DFT results

According to r²SCAN+rVV10, a surface Mo atom (bonded to O, H and 10 Mo; 1.2 Å below the adsorbate-free surface's top heavy atom; one of 2 alike) beside reacted SiH2(NEt2)2 (split into C8H21N2Si (on O) and H (on Mo)) on Mo(110) with one threefold-site O atom per two top-layer Mo atoms (2×1 periodicity) (coverage = 0.55/nm2) (remark: other products may be lower) has a Mo–O bond length of 2.04 Å, a Mo–H bond length of 2.11 Å, a Mo-Mo bond length (min) of 2.61 Å and a maximum Mo–Mo bond length of 3.21 Å.